Simulation summary

1. D024 TiPt3, Sr-on-Ti substitution (SrTi) (site 2 of 2), 1-in-12 replacement: r2SCAN density of states within about 0.4 eV of the Fermi level 0.458 states/eV per atom
2. UIrSi (Pnma), neutral He interstitial, 24-atom cell: PBEsol density of states within about 0.4 eV of the Fermi level 1.669 states/eV per atom, spin polarisation near the Fermi level 46.75 %, net spin moment of the cell 9.56 μB
3. D03 Fe3Ge, Cu-on-Fe substitution (CuFe) (next to 8 Fe), 4.17% Cu doping: r2SCAN density of states within about 0.4 eV of the Fermi level 0.754 states/eV per atom, spin polarisation near the Fermi level -51.15 %, net spin moment of the cell 55.57 μB, largest spin moment on one atom 2.760 μB
4. La2PdNi3As4 (P-4m2): r2SCAN (remark: doubtful: the average over energy may be far from the value at the Fermi level itself, and can even change the other way) density of states within about 0.4 eV of the Fermi level 0.468 states/eV per atom
5. Ga1 Ir4 La2 Si3 (C222), Ca-on-La substitution (CaLa), 1-in-6 replacement: rev-vdW-DF2 density of states within about 0.4 eV of the Fermi level 0.510 states/eV per atom
6. CsCl-type RhIn, Cr-on-Rh substitution (CrRh), 1-in-16 replacement: GAM density of states within about 0.4 eV of the Fermi level 0.505 states/eV per atom, spin polarisation near the Fermi level 3.02 %, net spin moment of the cell 2.806 μB, largest spin moment on one atom 3.519 μB
7. Mo3 N4 Nb1 (P3m1): LAK density of states within about 0.4 eV of the Fermi level 0.344 states/eV per atom
8. L21 GdPd2In, Hf-on-Gd substitution (HfGd), 1-in-8 replacement: PBEsol density of states within about 0.4 eV of the Fermi level 0.592 states/eV per atom, spin polarisation near the Fermi level -4.32 %, net spin moment of the cell 50.24 μB, largest spin moment on one atom 7.005 μB
9. Np1 Si2 (C2/c), neutral Si monovacancy (VSi), 24-atom host supercell: PBEsol density of states within about 0.4 eV of the Fermi level 2.003 states/eV per atom, net spin moment of the cell 0.045 μB, largest spin moment on one atom 3.269 μB
10. B4 Cr1 Ta1 (P6/mmm): LDA density of states within about 0.4 eV of the Fermi level 0.513 states/eV per atom, spin polarisation near the Fermi level 27.81 %, largest spin moment on one atom 1.146 μB
11. Sc3Zn4Sn2 (P-62m): PBEsol density of states within about 0.4 eV of the Fermi level 0.450 states/eV per atom, shear modulus (Hill average) 51.71 GPa, Young's modulus (Hill average) 129.4 GPa, elastic constant C11 139.0 GPa, elastic constant C12 54.54 GPa, elastic constant C13 62.87 GPa
12. Pt3 Sn1 Sr2 (R-3m), K-on-Sr substitution (KSr), 1-in-8 replacement: vdW-DF-C09 density of states within about 0.4 eV of the Fermi level 0.433 states/eV per atom